Calculations on MoO2F2 + CH3OH → MoO(CH3O)(OH)F2 (addition, gas phase) with PW6B95-D3(BJ)//ωB97X-D3(BJ) (remark: not checked against measurements) yield a Δ_rH(298 K) of -46.7 kJ mol⁻¹.

Calculations on an O atom (neighbours Ga at 1.83 Å (which has 4 O), In at 2.07 Å (5 O), In at 2.17 Å (6 O)) in amorphous phase of In-Ga-Zn-O with 3:2:1 cation stoichiometry (defect-free, quenched sample 1) with r2SCAN ΔSCF (remark: not checked against measurements; a learned potential made the glass) yield an O 1s binding energy relative to the average for oxygen in the defect-free film of 0.24 eV.

With HSE06, we obtain for interstitial vanadium (V, which isn't a vacancy) in diamond-cubic Ge (space group Fd-3m) (in the lowest form on its migration path) (remark: a doubtful electronic state; the same calculation in r2SCAN missed its lab check) a lowest principal value of the elastic dipole tensor for q = +1, E_F = E_VBM (positive = expansive) of 4.6 eV, an intermediate principal component of the defect elastic dipole in charge state +1, Fermi energy at the valence-band maximum, positive for a defect that expands the host of 6.0 eV and a P_max(q = +1, E_F = E_VBM), largest eigenvalue of the elastic dipole tensor (positive = expansion) of 6.0 eV.

Calculations on Au (space group Fm-3m) (in shear on (001) along [100], other stresses relaxed) with r2SCAN yield an interatomic distance of the Au-Au neighbours stretched most by the load at 6.5% strain in shear of 3.057 Å, an interatomic distance of the Au-Au neighbours stretched most by the load at 7% strain in shear of 3.073 Å and an interatomic distance of the Au-Au neighbours stretched most by the load at 10.5% strain in shear of 3.180 Å.

With RPBE//rev-vdW-DF2, we obtain for NO* → N* + O* on Al/Co-terminated CoAl(110) (remark: not checked against measurements) a reaction energy with each species adsorbed separately of -1.73 eV.

Calculations on an O atom (in N2O; bonded to N, and to Si of the surface) of reacted N2O (turned into CH3N2O (with CH3 from the slab, on Si)) on α-cristobalite SiO2(101) with OSiMe3 and OH coverages of 2.4 and 2.4 nm⁻² (coverage 0.61 per nm²) with r2SCAN+rVV10 (remark: one of several forms of this termination; other products may be lower) yield an O–N bond length of 1.39 Å, a r(O_ads–Si_surf) of 1.69 Å and a Δz above the uppermost heavy atom of the adsorbate-free surface of -0.2 Å.

With r2SCAN ΔSCF, we obtain for a defect pair of a substitutional B impurity at the C site and H in an interstitial position in 4H-SiC (4H polytype, charge 0, on the C site with 4 Si at 1.89 Å, atom: C with 4 Si at 1.87 to 1.89 Å, 3.1 Å from the defect) (remark: such values missed their lab check) a C 1s core-level shift relative to the same site in the perfect crystal of -0.08 eV, a C 1s core-level shift with respect to the site-averaged pristine bulk value of -0.05 eV, an initial-state term of ΔE_B(C 1s) (defective minus perfect crystal, same site) of -0.07 eV and a final-state contribution to the C 1s core-level shift relative to the same site in the perfect crystal of -0.01 eV.

With r2SCAN ΔSCF on r2SCAN+rVV10 geometries, we obtain for a C atom (in CO; bonded to O, and to 2 W of the surface) of reacted CoCp(CO)2 (split into C6H5CoO (on W) and CO (on W)) on clean W(110) (coverage 0.88 per nm²) (remark: its lab check passed, but had no case like this; other products may be lower) a binding energy of the C 1s photoemission line (zero at the Fermi level, calibrated using one measured line) of 285.17 eV.